Within DFT-r2SCAN, an In atom (neighbours O at 2.10, 2.13, 2.14 and 2.34 Å; H at 1.77 Å; nearest metal Zn at 2.93 Å; 1.77 Å from the defect) at an O vacancy holding one H (charge -1; as H on metal; the missing O was bonded to 2 In, 1 Ga and 1 Zn; nearest metals Ga at 1.6 Å, In at 2.1 Å, In at 2.2 Å, Zn at 2.9 Å and Zn at 3.0 Å) in amorphous In-Ga-Zn oxide (In:Ga:Zn = 3:2:1) (remark: not checked against measurements; a learned potential made the glass; it may ionize in a larger cell; metals trap two of the electrons, and in HSE06 such forms are almost never as stable as charge +1; without the cell's charged background, about 0.2 eV higher per unit of positive charge; with the core hole its sign may differ) is found to have an initial-state ΔBE(In 1s) vs. the In mean in the defect-free film of -0.18 eV and an initial-state chemical shift of the In 1s XPS binding energy from the same atom's defect-free value of -0.12 eV.